Computed values

Nb₂MoZn [P4/mmm], (110) face, t_film = 6.9 Å
functional: optB86b-vdW
remark: doubtful: it includes the strain energy of another functional's geometry
γ_surf: 2.46 J m⁻²

CaAg₂Sn [Pmmn], (001) face, t_film = 10.6 Å
functional: LDA
remark: doubtful: it includes the strain energy of another functional's geometry
γ_surf: 0.79 J m⁻²